First-principles data

crystal & case & method & remark & activation energy with respect to the adsorbed reactant [eV] & transition-state energy relative to the separated reactants [eV] & activation energy of the reverse reaction starting from the adsorbed products [eV] & overall energy barrier including desorption (largest rise from any state to a later one) [eV] \\
\hline
hydroxylated (101) surface of α-cristobalite SiO₂, 4.9 OH nm⁻², all single silanols & reaction O-Cu(dmap)* + H2 → O-CuH* + Hdmap (co-reactant's ligand exchange; following O-H* + Cu(dmap)2 → O-Cu(dmap)* + Hdmap; the grafted Cu is bonded to one O and one OH of the surface; dmap = 1-dimethylamino-2-propoxo), A = 1.63 nm² per surface cell & ωB97M-V//r²SCAN+rVV10 & r2SCAN+rVV10 missed its lab check on barriers; the reference surface relaxed to a lower form & 1.30 & 1.24 & 0.88 & 1.96 \\